formula, space group, functional, energy of formation [eV per atom]
Pb2CoI6, #12, r2SCAN+rVV10, -0.8
KF3, #166, DFT-HSE06, -1.3